{"formula": "heavily silicon-doped BP (F-43m, 1.3×10²¹ dopant atoms/cm³ on 3.12% of the phosphorus sites)", "case": "periodically repeated neutral dopants, lattice constants fixed at the undoped r2SCAN values, no SOC", "xc": "HSE06 on r2SCAN geometries", "remark": "not checked against measurements", "M_rms·V_cell for dopant scattering of holes (q = 0.69 Å⁻¹, states 0.43 eV from Ev) [eV Å³]": 64}
{"formula": "the reactant complex of the gas-phase protolysis TiCl4 + CH3CH2OH → Ti(CH3CH2O)Cl3 + HCl", "case": "singlet", "xc": "r2SCAN-D4//ωB97X-D3(BJ)", "remark": "not checked against measurements", "relative enthalpy ΔH at 298 K (isolated reactants taken as zero) [kJ/mol]": -50.0}
{"formula": "gallium nitride (GaN)", "case": "B substitutional on Ga next to a Fe substitutional on Ga, total magnetization (μB): 5 for q = 0, 4 for q = -1", "xc": "DD-r2SCAN", "remark": "such values missed their lab check", "emission bandwidth at 0 K for hole capture by a center of charge -1 [eV]": 0.46}
{"formula": "t-ZrO₂:Tb (P42/nmc) with 18.8% Tb on the cation sublattice and 4.69% charge-compensating V_O on the O sublattice", "case": "no applied stress, one SQS realization with cell contents Zr₂₆Tb₆O₆₁", "xc": "DFT-PBEsol", "remark": "not checked against measurements; the tetragonal cell is distorted, and is tetragonal only on average; nearer to cubic than to tetragonal", "average high-frequency dielectric constant ε∞": 5.34}
{"formula": "4H-silicon carbide", "case": "Sc substitutional on Si next to a C self-interstitial, 4H polytype, charge -2, spin 1/2, on the quasi-cubic site of Si, about Cs symmetry, nucleus: C with 4 Si at 1.86 to 1.94 Å, 2.69 Å from the atom with the most spin, mean of 2 alike", "xc": "DFT-HSE06", "A(¹³C) principal value (smallest in magnitude) [MHz]": 34.6, "¹³C hyperfine tensor eigenvalue with the second-largest absolute value [MHz]": 34.6, "principal ¹³C hyperfine coupling constant of largest magnitude [MHz]": 42.8, "core-polarization contribution to the ¹³C isotropic hyperfine coupling constant [MHz]": -2.02}
{"formula": "uncharged 180° domain wall in an NbOI2-type monolayer of NbOClBr (Cl above, Br below)", "case": "started between two pairs of chains, two walls per 4 cells", "xc": "DFT-PBEsol", "remark": "not checked against measurements; the wall may be at a saddle, and functionals differ widely", "DW energy EDW (negative if the striped state is preferred) [meV/Å]": 0.25, "wall width from the steepest gradient between rows [Å]": 3.9, "max. polar off-centering between DWs divided by the monodomain value": 1}
{"formula": "hydroxylated α-Al2O3(0001), with 15.3 bridging OH per nm²", "case": "reaction O-H* + O-AlBr2* → (O)2AlBr* + HBr (later ligand exchange; following O-H* + AlBr3 → O-AlBr2* + HBr; the grafted Al is bonded to one O and two OH of the surface), 1.37 nm² cell", "xc": "rev-vdW-DF2//r2SCAN+rVV10", "remark": "r2SCAN+rVV10 missed its lab check on barriers", "energy barrier [eV]": 0.39, "activation energy of the reverse reaction starting from an intermediate [eV]": 0.16, "overall reaction barrier, maximum energy rise from any state to a subsequent state, including product desorption [eV]": 0.71}
{"formula": "HZO (HfZrO₄)", "sg": "Pc, no. 7", "case": "La substitutional on Hf next to a Mg substitutional on Hf, polar orthorhombic phase, Hf and Zr in alternate (001) planes, charge 0, spin 1/2, about C1 symmetry, nucleus: Mg with 6 O at 2.00 to 2.27 Å, part of the defect, 3.09 Å from the atom with the most spin", "xc": "DFT-HSE06", "remark": "a lower, rearranged state exists; the isotropic part lacks core polarization", "A_iso(²⁵Mg) [MHz]": 0.29, "anisotropic ²⁵Mg hyperfine coupling constant b (A∥ = a + 2b) [MHz]": -0.12}